Formula; Space group; Case; Theory; Defect formation energy [eV]
PbCdI4; P3m1, trigonal; neutral I vacancy defect (site 1 of 4), 24-atom supercell, referenced to the pure elements; LDA; 2.54
HgZnSe2; P3m1; neutral Zn vacancy (site 3 of 3), 36-atom cell, from the pure elements; PBEsol; 2.81